First-principles data

We ran r2SCAN+rVV10 on orthorhombic Ti₆Re₂Os₃Hg₅ (Pmmm, no. 47) and found that its density is 13.06 g/cm3, its cohesion energy is 5.11 eV/atom and its N(EF) is 0.357 per eV per atom.

We ran r²SCAN on hexagonal W₃IrC₂ (P6̄m2, no. 187) and found that its density is 17.72 g/cm3, its E_hull (compound itself excluded from the hull) is 48 meV/atom, its cohesion energy is 7.88 eV/atom and its N(EF) is 0.24 per eV per atom.

When cubic Sr₄Sb₆O₁₉ (Pn3̄, no. 201) is calculated with r²SCAN, the density is 5.49 g/cm3, the E_hull (compound itself excluded from the hull) is 67 meV/atom and the cohesion energy is 4.75 eV/atom.

We ran r²SCAN on orthorhombic TlMgI₃ (Pnma, no. 62) and found that its density is 5.55 g/cm3, its E_hull (compound itself excluded from the hull) is 4 meV/atom and its cohesion energy is 2.55 eV/atom.

When tetragonal PbCu₁₆Be₇Ge₈Te₃₂ (P4̄, no. 81) is calculated with GGA-PBEsol, the density is 6.03 g/cm3, the E_hull (compound itself excluded from the hull) is 42 meV/atom and the N(EF) is 0.14 per eV per atom.

When monoclinic TlCa₂NbO₆ (P2₁/c, no. 14) is calculated with GGA-PBEsol, the density is 6.12 g/cm3 and the E_hull (compound itself excluded from the hull) is 24 meV/atom.

Measurements on TaC (Fm-3m) find a density of 14.5 g/cm³ (cubic, 293 K) and a cohesive energy of 391 kcal/mol. When rock-salt TaC (Fm-3m) is calculated with r²SCAN, the density is 14.43 g/cm3, the E_hull (compound itself excluded from the hull) is -30 meV/atom, the cohesion energy is 8.47 eV/atom and the N(EF) is 0.30 per eV per atom.

We ran r²SCAN on rhombohedral Hf₃C₂Bi₂ (R3̄m, no. 166) and found that its density is 11.75 g/cm3, its E_hull (compound itself excluded from the hull) is -31 meV/atom, its cohesion energy is 6.34 eV/atom and its N(EF) is 0.23 per eV per atom.

We ran r2SCAN+rVV10 on orthorhombic LiRaBiTe₃ (Cmcm, no. 63) and found that its density is 6.74 g/cm3, its E_hull (compound itself excluded from the hull) is -16 meV/atom and its cohesion energy is 3.31 eV/atom.

We ran r²SCAN on orthorhombic ZnIn₂Ge₃O₁₀ (Amm2, no. 38) and found that its density is 5.37 g/cm3, its E_hull (compound itself excluded from the hull) is 113 meV/atom and its cohesion energy is 4.57 eV/atom.

When hexagonal Sm₅ZrN₆ (P6₃/mmc, no. 194) is calculated with r²SCAN, the density is 8.37 g/cm3, the E_hull (compound itself excluded from the hull) is 75 meV/atom and the N(EF) is 0.12 per eV per atom.

When tetragonal CsHf₁₂Te₄Se₄ (P4mm, no. 99) (without spin polarization) is calculated with r2SCAN+rVV10, the density is 8.57 g/cm3, the cohesion energy is 5.74 eV/atom and the N(EF) is 0.35 per eV per atom.